Computed values

r²SCAN gives an O atom (bonded to 2 In and 2 Zn; 3.04 Å from the defect) at an O vacancy holding two H (charge 0; as two H on metals; the missing O was bonded to 1 In and 2 Ga; nearest metals Ga at 1.6 Å, In at 2.2 Å, Ga at 2.5 Å, Zn at 2.9 Å and Ga at 3.6 Å) in amorphous InGaZnO4 of low density (5.53 g/cm³) (remark: not checked against measurements; a learned potential made the glass; with the core hole its sign may differ) an initial-state O 1s binding-energy shift (relative to its element's mean in the defect-free film) of -0.36 eV and an initial-state O 1s binding-energy shift (relative to the same atom without the defect) of 0.10 eV.